At the r²SCAN level, the (010) facet of triclinic Al13Mn2 in P-1 (outermost layer Al, subsurface MnAl2) shows a work function Φ of 4.19 eV.

According to r²SCAN, the (110) surface of Ta3Ni2Si in Fd-3m (ending in Ta2Ni2Si over Ni) has a work function Φ of 4.27 eV.